Compound  Functional  Remark  Result
Si diffusion along the Σ11 (332)[1-10] symmetric tilt grain boundary in fcc Al  RPBE  the same calculation in r2SCAN missed its lab check  relative energy of substitutional Si, referenced to the most stable Si state there 0.00 eV; energy of substitutional Si paired with an Al-site vacancy, relative to the lowest-energy Si state there 0.35 eV; excess energy of interstitial or interstitialcy Si over the most favorable Si state there 0.11 eV
silicon diffusion along the [001]-tilt Σ13 (510) symmetric grain boundary in bcc W  GGA-PBEsol  the same calculation in r2SCAN missed its lab check  relative energy of substitutional Si, referenced to the most stable Si state there 0.45 eV; energy of substitutional Si paired with an W-site vacancy, relative to the lowest-energy Si state there 1.55 eV; excess energy of interstitial or interstitialcy Si over the most favorable Si state there 0.00 eV
Si diffusion along the Σ11 (113)[1-10] symmetric tilt grain boundary in bcc Mo  r²SCAN  this method missed its lab check  relative energy of substitutional Si, referenced to the most stable Si state there 0.00 eV; energy of substitutional Si paired with an Mo-site vacancy, relative to the lowest-energy Si state there 1.25 eV; excess energy of interstitial or interstitialcy Si over the most favorable Si state there 0.82 eV